Simulation summary

DFT-r2SCAN predicts that orthorhombic SnNiAc (Pnma) has a bulk modulus of 63 GPa.

r2SCAN+rVV10, against HSE06's band edges gives Al in an interstitial position (Alᵢ) in orthorhombic PrTeI (Pmmn) (remark: 4f levels left out) a defect's donor level, below the conduction-band bottom of 0.08 eV and a defect's deepest level, from the nearer band edge of 1.03 eV.

r2SCAN+U predicts that pyrophanite (MnTiO3) (R-3) has a hole mass in the heaviest direction of 9.22 mₑ, a holes' distance to the next band at their edge of 0.26 eV, a holes' least distance to the next band, among the states near their edge of 0.11 eV and a distance from the holes' edge to the other spin's of 0.00 eV.

DFT-HSE06 predicts that tetragonal HgCuAgGeS₄ (I4̄) has a theoretical band gap of 1.3 eV.

r2SCAN+rVV10 predicts that orthorhombic CrNdB₄ (Pbam) (remark: 4f moments left out) has a largest atomic moment of 1.82 μB, a magnetisation of 0.00 T, a size of the spin polarisation at Fermi level of 0.00 % and a lead of parallel spins over the best other order of -257 meV per magnetic atom.

DFT-r2SCAN gives BaCu2SnS4 (P3121) a formation energy of -1.0 eV per atom.

DFT-r2SCAN predicts that orthorhombic Au₄Ba₃Ge₄ (Immm) has a formation energy of -0.6 eV per atom.

DFT-r2SCAN predicts that orthorhombic PdHfGe (Pnma) has a volume of 17 Å³ per atom.

DFT-r2SCAN predicts that the neutral In vacancy (V_In) in cubic AlIn₃P₄ (P4̄3m) has a change of the net moment by a vacancy of 3 μB.

r2SCAN+rVV10 predicts that an orthorhombic BeTi₃P₂(001) slab (Pnma) has a work function of 4.2 eV.

DFT-r2SCAN predicts that a brownmillerite-type AlMnCa₂O₅(411) slab has a surface energy of 1.4 J/m².

DFT-r2SCAN predicts that tetragonal Ga₃Ta₅ (I4/mcm) has a shear modulus of 111 GPa and a Young's modulus of 281 GPa.